Crystal, Symmetry, System, Functional, Remark, Result
Ti2TaMoCo8, Pmm2, "vanadium substituting for titanium (next to 12 Co, 2 Ta and 2 Ti), 1 out of 4", r2SCAN meta-GGA, doubtful, electronic density of states near the Fermi level (within about 0.4 eV) 1.024 states/eV per atom; spin polarisation near the Fermi level -17.26 %; cell spin magnetic moment 25.75 μ_B; highest spin magnetic moment among all atomic sites 1.641 μ_B
CaPtSn, P-62m, "(10-10) surface, 12.7 Å film", AM05, doubtful: it includes the strain energy of another functional's geometry, surface energy 1.09 J m⁻²
IrPt3, Pm-3m, -, DFT (PBEsol), -, average volume per atom 14.8 Å³ per atom
Ti2Ru3Al, P4/mmm, "(101) surface plane, film thickness 8.6 Å", r2SCAN meta-GGA, -, electronic density of states near the Fermi level (within about 0.2 eV) 0.455 states/eV per atom
LaBiRu2O6, Imm2, "neutral O vacancy (site 3 of 3), 30-atom cell", HISS, -, cell spin magnetic moment 6 μ_B; highest spin magnetic moment among all atomic sites 1.018 μ_B
TaNb2Si2, P4/mbm, "V_Nb⁰, 30 atoms/cell", r2SCAN meta-GGA, -, mean outward relaxation of the nearest neighbours around the defect -0.138 Å; maximum host-atom displacement Δr_max 0.201 Å
α-GeSe, Pnma, "Mn_Ge, 1 out of 16", SOGGA11, -, cell spin magnetic moment 5 μ_B; highest spin magnetic moment among all atomic sites 4.264 μ_B
Cu11Al, P-62m, "Au_Cu (site 4 of 4), 1 out of 33", DFT (PBEsol), -, substitution energy E_sub -0.05 eV